First-principles data

Calculations on the gold–fluorine complex (Au_Si–Fᵢ) in Si (lowest formation energy configuration for each q) with hybrid DFT (HSE06) yield a formation energy relative to the unstrained crystal at -1.5% hydrostatic volume strain, charge +1, Fermi energy at the valence band edge of 141 meV, a formation energy relative to the unstrained crystal at +1.5% hydrostatic volume strain, charge +1, Fermi energy at the valence band edge of -140 meV, a ΔE_form (-1% strain, uniaxial stress ∥ [110], q = +1, E_F at VBM, most stable orientation) of 36 meV and a ΔE_form (+1% strain, uniaxial stress ∥ [110], q = +1, E_F at VBM, most stable orientation) of -88 meV. With DFT (PBEsol), we obtain for zirconium-site nickel in rock-salt ZrN (remark: not checked against measurements) a formation energy change ΔE_form for a -1.5% hydrostatic change in cell volume of -25 meV, a formation energy change ΔE_form for a +1.5% hydrostatic change in cell volume of 16 meV, a ΔE_f at -2% biaxial strain in the (001) plane of -140 meV, a ΔE_f at +2% biaxial strain in the (001) plane of -40 meV, a change in defect formation energy at -1% strain under uniaxial stress along [100] of -25 meV and a change in defect formation energy at +1% strain under uniaxial stress along [100] of -4 meV. Calculations on the sulfur–hydrogen complex (S_C–Hᵢ) in 4H-SiC (lowest formation energy configuration for each q) with hybrid DFT (HSE06) (remark: not checked against measurements) yield a formation energy relative to the unstrained crystal at -1.5% hydrostatic volume strain, charge +1, Fermi energy at the valence band edge of 268 meV, a formation energy relative to the unstrained crystal at +1.5% hydrostatic volume strain, charge +1, Fermi energy at the valence band edge of -261 meV, a ΔE_form (-2% biaxial strain, (001) plane, q = +1, E_F at VBM) of 702 meV, a ΔE_form (+2% biaxial strain, (001) plane, q = +1, E_F at VBM) of -524 meV, a ΔE_form (-1% strain, uniaxial stress ∥ [100], q = +1, E_F at VBM, most stable orientation) of 186 meV and a ΔE_form (+1% strain, uniaxial stress ∥ [100], q = +1, E_F at VBM, most stable orientation) of -88 meV. With hybrid DFT (HSE06), we obtain for the lanthanum–tin complex (La_Hf–Sn_Hf) in monoclinic HfO₂ in No. 14 (lowest formation energy configuration for each q) (remark: not checked against measurements) a formation energy relative to the unstrained crystal at -1.5% hydrostatic volume strain, charge -1, Fermi energy at the valence band edge of 304 meV, a formation energy relative to the unstrained crystal at +1.5% hydrostatic volume strain, charge -1, Fermi energy at the valence band edge of -305 meV, a ΔE_form (-2% biaxial strain, (001) plane, q = -1, E_F at VBM) of 486 meV, a ΔE_form (+2% biaxial strain, (001) plane, q = -1, E_F at VBM) of -469 meV, a ΔE_f (q = -1, E_F = E_VBM) at -1% strain under uniaxial stress along [100] of 126 meV and a ΔE_f (q = -1, E_F = E_VBM) at +1% strain under uniaxial stress along [100] of -133 meV. With hybrid DFT (HSE06), we obtain for the silicon–silicon complex (Si_As–Si_Ga) in GaAs (lowest formation energy configuration for each q) a ΔE_f (q = 0) at a hydrostatic volume change ΔV/V_0 = -1.5% of -36 meV, a ΔE_f (q = 0) at a hydrostatic volume change ΔV/V_0 = +1.5% of 35 meV, a formation energy relative to the unstrained crystal at -2% biaxial strain in the (001) plane, most stable orientation, defect charge 0 of -55 meV, a formation energy relative to the unstrained crystal at +2% biaxial strain in the (001) plane, most stable orientation, defect charge 0 of 55 meV, a formation energy at -1% strain under [110] uniaxial stress relative to the unstrained crystal, charge state 0, energetically most favourable orientation of -14 meV and a formation energy at +1% strain under [110] uniaxial stress relative to the unstrained crystal, charge state 0, energetically most favourable orientation of 13 meV. Calculations on the zinc–hydrogen complex (Zn_Ga–Hᵢ) in CuAu-type GaInAs₂ (chemically ordered alloy, most stable configuration at every charge state) with hybrid DFT (HSE06) (remark: not checked against measurements) yield a ΔE_f (q = 0) at a hydrostatic volume change ΔV/V_0 = -1.5% of 71 meV, a ΔE_f (q = 0) at a hydrostatic volume change ΔV/V_0 = +1.5% of -70 meV, a formation enthalpy change of the defect in charge state 0 with -2% equibiaxial strain in the (001) plane of 131 meV, a formation enthalpy change of the defect in charge state 0 with +2% equibiaxial strain in the (001) plane of -144 meV, a formation energy at -1% strain under uniaxial stress along [100] (tetragonal axes) relative to the unstrained crystal, charge state 0, energetically most favourable orientation of 17 meV and a formation energy at +1% strain under uniaxial stress along [100] (tetragonal axes) relative to the unstrained crystal, charge state 0, energetically most favourable orientation of -53 meV. Calculations on the aluminum–vacancy complex (Al_Si–V_N) in sinoite (Si₂N₂O) (lowest formation energy configuration for each q) with hybrid DFT (HSE06) (remark: the supercell may bias an open shell's anisotropy; not checked against measurements) yield a formation energy relative to the unstrained crystal at -1.5% hydrostatic volume strain, charge -1, Fermi energy at the valence band edge of 70 meV, a formation energy relative to the unstrained crystal at +1.5% hydrostatic volume strain, charge -1, Fermi energy at the valence band edge of -73 meV, a ΔE_form (-2% biaxial strain, (001) plane, q = -1, E_F at VBM) of -14 meV, a ΔE_form (+2% biaxial strain, (001) plane, q = -1, E_F at VBM) of -137 meV, a ΔE_f (q = -1, E_F = E_VBM) at -1% strain under uniaxial stress along [100] of 43 meV and a ΔE_f (q = -1, E_F = E_VBM) at +1% strain under uniaxial stress along [100] of -62 meV. With hybrid DFT (HSE06), we obtain for the carbon–zinc complex (C_O–Zn_Ga) in β-Ga₂O₃ (lowest formation energy configuration for each q) (remark: the supercell may bias an open shell's anisotropy; not checked against measurements) a ΔE_f (q = 0) at a hydrostatic volume change ΔV/V_0 = -1.5% of 135 meV, a ΔE_f (q = 0) at a hydrostatic volume change ΔV/V_0 = +1.5% of -138 meV, a formation enthalpy change of the defect in charge state 0 with -2% equibiaxial strain in the (001) plane of 414 meV, a formation enthalpy change of the defect in charge state 0 with +2% equibiaxial strain in the (001) plane of -465 meV, a formation energy relative to the unstrained crystal at -1% strain under [100] uniaxial stress, defect charge 0 of 115 meV and a formation energy relative to the unstrained crystal at +1% strain under [100] uniaxial stress, defect charge 0 of -114 meV. With hybrid DFT (HSE06), we obtain for the calcium–sulfur complex (Ca_Al–S_N) in AlN (lowest formation energy configuration for each q) (remark: not checked against measurements) a ΔE_f (q = 0) at a hydrostatic volume change ΔV/V_0 = -1.5% of 480 meV, a ΔE_f (q = 0) at a hydrostatic volume change ΔV/V_0 = +1.5% of -469 meV, a formation enthalpy change of the defect in charge state 0 with -2% equibiaxial strain in the (001) plane of 1160 meV, a formation enthalpy change of the defect in charge state 0 with +2% equibiaxial strain in the (001) plane of -1128 meV, a formation energy at -1% strain under [100] uniaxial stress relative to the unstrained crystal, charge state 0, energetically most favourable orientation of 200 meV and a formation energy at +1% strain under [100] uniaxial stress relative to the unstrained crystal, charge state 0, energetically most favourable orientation of -207 meV. With hybrid DFT (HSE06), we obtain for the indium–niobium complex (In_Sn–Nb_Sn) in tetragonal rutile SnO₂ (lowest formation energy configuration for each q) (remark: the supercell may bias an open shell's anisotropy; not checked against measurements) a formation energy relative to the unstrained crystal at -1.5% hydrostatic volume strain, charge +1, Fermi energy at the valence band edge of 57 meV, a formation energy relative to the unstrained crystal at +1.5% hydrostatic volume strain, charge +1, Fermi energy at the valence band edge of -57 meV, a ΔE_form (-2% biaxial strain, (001) plane, q = +1, E_F at VBM) of 99 meV, a ΔE_form (+2% biaxial strain, (001) plane, q = +1, E_F at VBM) of -109 meV, a ΔE_f (q = +1, E_F = E_VBM) at -1% strain under uniaxial stress along [100] of 6 meV and a ΔE_f (q = +1, E_F = E_VBM) at +1% strain under uniaxial stress along [100] of -14 meV. Calculations on the carbon–tungsten complex (C_O–W_In) in c-In₂O₃ (lowest formation energy configuration for each q) with hybrid DFT (HSE06) (remark: not checked against measurements) yield a formation energy relative to the unstrained crystal at -1.5% hydrostatic volume strain, charge +1, Fermi energy at the valence band edge of -19 meV, a formation energy relative to the unstrained crystal at +1.5% hydrostatic volume strain, charge +1, Fermi energy at the valence band edge of 16 meV, an E_f(ε) − E_f(0) for charge state q = +1 with E_F at the VBM, biaxial strain ε = -2% in the (001) plane, most favorable orientation of -11 meV, an E_f(ε) − E_f(0) for charge state q = +1 with E_F at the VBM, biaxial strain ε = +2% in the (001) plane, most favorable orientation of 49 meV, a ΔE_form (-1% strain, uniaxial stress ∥ [110], q = +1, E_F at VBM, most stable orientation) of -17 meV and a ΔE_form (+1% strain, uniaxial stress ∥ [110], q = +1, E_F at VBM, most stable orientation) of -12 meV. With hybrid DFT (HSE06), we obtain for the tin–vacancy pair (Sn_Ge–V_Ge) in Ge (lowest formation energy configuration for each q) a formation energy relative to the unstrained crystal at -1.5% hydrostatic volume strain, charge -2, Fermi energy at the valence band edge of -108 meV, a formation energy relative to the unstrained crystal at +1.5% hydrostatic volume strain, charge -2, Fermi energy at the valence band edge of 94 meV, an E_f(ε) − E_f(0) for charge state q = -2 with E_F at the VBM, biaxial strain ε = -2% in the (001) plane, most favorable orientation of -438 meV, an E_f(ε) − E_f(0) for charge state q = -2 with E_F at the VBM, biaxial strain ε = +2% in the (001) plane, most favorable orientation of -234 meV, a ΔE_form (-1% strain, uniaxial stress ∥ [110], q = -2, E_F at VBM, most stable orientation) of -265 meV and a ΔE_form (+1% strain, uniaxial stress ∥ [110], q = -2, E_F at VBM, most stable orientation) of -122 meV. Calculations on gallium-site tantalum in GaP (lowest formation energy configuration for each q) with hybrid DFT (HSE06) (remark: not checked against measurements) yield a formation energy relative to the unstrained crystal at -1.5% hydrostatic volume strain, charge +1, Fermi energy at the valence band edge of 70 meV, a formation energy relative to the unstrained crystal at +1.5% hydrostatic volume strain, charge +1, Fermi energy at the valence band edge of -66 meV, an E_f(ε) − E_f(0) for charge state q = +1 with E_F at the VBM, biaxial strain ε = -2% in the (001) plane, most favorable orientation of 118 meV, an E_f(ε) − E_f(0) for charge state q = +1 with E_F at the VBM, biaxial strain ε = +2% in the (001) plane, most favorable orientation of -17 meV, a ΔE_form (-1% strain, uniaxial stress ∥ [110], q = +1, E_F at VBM, most stable orientation) of 70 meV and a ΔE_form (+1% strain, uniaxial stress ∥ [110], q = +1, E_F at VBM, most stable orientation) of -1 meV. Calculations on the rhodium interstitial in corundum (Al₂O₃) (lowest formation energy configuration for each q) with hybrid DFT (HSE06) (remark: the supercell may bias an open shell's anisotropy; not checked against measurements) yield a formation energy relative to the unstrained crystal at -1.5% hydrostatic volume strain, charge +1, Fermi energy at the valence band edge of 413 meV, a formation energy relative to the unstrained crystal at +1.5% hydrostatic volume strain, charge +1, Fermi energy at the valence band edge of -399 meV, a ΔE_form (-2% biaxial strain, (001) plane, q = +1, E_F at VBM) of 750 meV, a ΔE_form (+2% biaxial strain, (001) plane, q = +1, E_F at VBM) of -536 meV, a ΔE_form (-1% strain, uniaxial stress ∥ [100], q = +1, E_F at VBM, most stable orientation) of 132 meV and a ΔE_form (+1% strain, uniaxial stress ∥ [100], q = +1, E_F at VBM, most stable orientation) of -96 meV. Calculations on Sn on In's site next to a vacancy of P in zinc-blende InP in F-43m (in its lowest form at each charge) with hybrid DFT (HSE06) yield a formation energy relative to the unstrained crystal at -1.5% hydrostatic volume strain, charge +2, Fermi energy at the valence band edge of 41 meV, a formation energy relative to the unstrained crystal at +1.5% hydrostatic volume strain, charge +2, Fermi energy at the valence band edge of -56 meV, an E_f(ε) − E_f(0) for charge state q = +2 with E_F at the VBM, biaxial strain ε = -2% in the (001) plane, most favorable orientation of 162 meV, an E_f(ε) − E_f(0) for charge state q = +2 with E_F at the VBM, biaxial strain ε = +2% in the (001) plane, most favorable orientation of 155 meV, a ΔE_form (-1% strain, uniaxial stress ∥ [110], q = +2, E_F at VBM, most stable orientation) of 110 meV and a ΔE_form (+1% strain, uniaxial stress ∥ [110], q = +2, E_F at VBM, most stable orientation) of 44 meV. With hybrid DFT (HSE06), we obtain for N on O's site next to a vacancy of La in rhombohedral LaAlO3 in R-3c (in its lowest form at each charge) (remark: rough, as the host's stress is far from linear; not checked against measurements) a formation energy relative to the unstrained crystal at -1.5% hydrostatic volume strain, charge +2, Fermi energy at the valence band edge of 119 meV, a formation energy relative to the unstrained crystal at +1.5% hydrostatic volume strain, charge +2, Fermi energy at the valence band edge of -136 meV, a ΔE_form (+2% biaxial strain, (001) plane, q = +2, E_F at VBM) of -197 meV and a ΔE_form (-1% strain, uniaxial stress ∥ [100], q = +2, E_F at VBM, most stable orientation) of 165 meV.